First-principles data

SnGe2Te3 (P3m1) by r2SCAN+rVV10 -> modulus of elasticity in shear 26 GPa, E-modulus 62 GPa
SrDy2O4 (Pnma) by G0W0 from r2SCAN (remark: 4f levels left out) -> lowest direct E_g^QP (G0W0 from r2SCAN) 6.01 eV, energy difference between the lowest direct and fundamental quasiparticle gaps (G₀W₀, r²SCAN starting point) 0.00 eV
Tl2HgS4 (Pnma, #62) by hybrid DFT (HSE06) -> computed E_g 0.0 eV
Ba5Pd4Cu4 (R-3m, #166) by r2SCAN+rVV10 -> modulus of elasticity in shear 11 GPa, E-modulus 29 GPa
Ni2AsS (P-6m2, #187) by DFT-PBEsol -> mean atomic volume 13 Å³ per atom
ZrTaTe6 (Pm, #6) by r2SCAN+D4 -> modulus of elasticity in shear 22 GPa, E-modulus 55 GPa
oxygen difluoride (OF2) (Aea2, #41) by r2SCAN0 -> computed E_g 7.6 eV
Al2TiO5 (C2/c) by DFT (r2SCAN) -> density 4.02 g/cm³, signed distance to the hull of all other phases (positive above) 56 meV/atom, atomization energy per atom 6.52 eV per atom; vs lab value: Al2TiO5 (phase not stated): density 3.67 g/cm³ (298 K, orthorhombic)
NiSiTeO6 (P312, #149) by hybrid DFT (HSE06) -> ω_max(Γ) in HSE06 without LO-TO splitting 765 cm⁻¹, HSE06 I_IR of the most intense line 2942 km/mol per formula unit, total IR intensity per unit volume (HSE06) 71.00 km/mol per Å³, strongest IR line intensity normalized to the sum of all IR intensities, calculated with HSE06 46 %, frequency ω of the mode with the highest IR intensity at the HSE06 level 611 cm⁻¹
Sc4SnSb3 (Pm-3m) by DFT (r2SCAN) -> E_form -0.9 eV per atom
PdPtS2 (Pmmm), temperature: 300 by Boltzmann equation in PET-MAD, on a structure that the potential relaxed and DFT didn't -> relative coherence contribution to the lattice thermal conductivity at 300 K (BTE, machine-learned potential) 0.07 %, four-phonon scattering fraction for heat-carrying phonons at 300 K (BTE, MLIP) 8.1 %, thermal-conductivity-weighted median phonon mean free path at 300 K from the BTE with a machine-learning interatomic potential 129.8 nm, lattice contribution to the a-axis thermal conductivity at 300 K (MLFF + BTE) 38.91 W/mK, bb component of the lattice thermal conductivity tensor at 300 K (BTE with MLIP force constants) 54.23 W/mK, c-axis κ_lat at 300 K from Boltzmann transport with a machine-learned force field 35.28 W/mK
SrMn2GaAs3(0001) surface (R3m, #160) by DFT (r2SCAN) -> E_surf 0.4 J m⁻²
KBiTi2O6 (Pma2) by MS2 -> E_form -2.5 eV per atom
V2O5 (Cmm2) by r2SCAN+U+rVV10 -> E_form -2.2 eV per atom; vs lab value: V2O5 (Pmmn): formation enthalpy -1558 kJ/mol (298 K)
Be2SiTe4 (I-4), temperature: 300 by Boltzmann equation in r2SCAN+rVV10 -> r²SCAN+rVV10 κ_l,avg at T = 300 K 11.5 W/mK, r2SCAN BTE phonon thermal conductivity κ_ph in the direction of poorest heat conduction at 300 K 10.08 W/mK, max/min LTC anisotropy at 300 K (DFT-r2SCAN + BTE) 1.21, average relative linewidth ⟨Γ/ω⟩ at 300 K from the r2SCAN phonon Boltzmann equation 0.56 %, Wigner coherence term as a fraction of the total lattice thermal conductivity at 300 K (r2SCAN, Boltzmann transport) 0.38 %
Mg7SiN6(112) surface (Ibam, #72) by DFT (r2SCAN) -> IP 3.5 eV
Th4TiGe4MoN14(121) surface (P-4, #81) by DFT (r2SCAN) (remark: may be polar) -> E_surf 1.5 J m⁻²
ZrAt2 (P6_3/mmc, #194), temperature: 300 by r2SCAN+D4 -> max. principal κ_L (300 K, BTE, r2SCAN) 9.23 W/mK, isotropic average of the lattice thermal conductivity tensor at 300 K without isotopic disorder (phonon Boltzmann equation, r2SCAN meta-GGA) 6.43 W/mK, four-phonon contribution to the total scattering rate of heat-carrying phonons at 300 K (BTE, r2SCAN) 7.3 %, mean free path above which phonons carry half of the heat at 300 K (Boltzmann transport, r²SCAN) 66.8 nm, lattice thermal conductivity along the a axis at 300 K from the Boltzmann transport equation with r2SCAN 9.23 W/mK, b-axis κ_l at T = 300 K obtained by solving the BTE with the r²SCAN functional 9.23 W/mK
KAlSn5 (P3_121, #152) by r2SCAN+rVV10 -> net magnetization 0.0 μB per atom
Tm2PdSi3 (P6/mmm) by DFT (r2SCAN) -> E_form -0.9 eV per atom
MgGaAsTe (Pca2_1, #29) by r2SCAN+rVV10 (remark: without LO-TO splitting) -> highest-frequency Γ mode without LO–TO splitting 293 cm⁻¹
Os2Ga5Al (Cmm2) by DFT (r2SCAN) -> modulus of elasticity in shear 79 GPa, E-modulus 198 GPa
CoSb2-type iridium pernitride by hybrid DFT (HSE06) -> lattice thermal conductivity along the a axis at 300 K from the Boltzmann transport equation with HSE06 164.02 W/mK, lattice thermal conductivity along the b axis at 300 K from the Boltzmann transport equation with HSE06 199.49 W/mK, BTE-predicted c-direction phonon thermal conductivity κ_ph at 300 K in HSE06 178.63 W/mK, phonon mean-free-path at a normalised accumulated thermal conductivity of 0.5 at 300 K (Peierls–Boltzmann equation, HSE06) 393.4 nm, average lattice thermal conductivity without isotope scattering at 300 K from the Boltzmann transport equation using HSE06 191.87 W/mK, four-phonon scattering rate normalized to the total rate for heat-carrying phonons at 300 K (BTE at the HSE06 level) 1.5 %
Li2TaO3 (Immm) by r2SCAN+rVV10, from the optical spectrum -> free-carrier plasma frequency ω_p 4.06 eV